With MS-PBEl, we obtain for BaBiLi2P in I4mm a calculated E_gap of 0.00 eV.
Calculations on Cd2Pb2SSeTe2 in Pm with N12 yield an E_form of -0.31 eV atom⁻¹.
With DFT (PBEsol), we obtain for CaS6Sr in P-4 a low-frequency dielectric constant of 17.0.
Calculations on CN4Ti5 in P-6m2 with MACE-MPA-0 (machine-learned potential) yield a lowest zone-center optical phonon frequency (negative if imaginary) of 68.74 1/cm.
With DFT (PBEsol), we obtain for H6Mg2Sr in P-31m (remark: without LO-TO splitting) a maximum zone-center phonon frequency (no LO-TO splitting) of 1321 1/cm.
Calculations on ZnAu2GeS2Se2 in C2 with r2SCAN+D3(BJ) yield an electron effective mass m* of 0.34 m_e.
With DFT (PBEsol), we obtain for BeCd2Te5Zn2 in R3m an E_form of -0.33 eV atom⁻¹.
With HSE06 hybrid DFT, we obtain for AsCa2Cu2N in P-6m2 a calculated E_gap of 0.00 eV.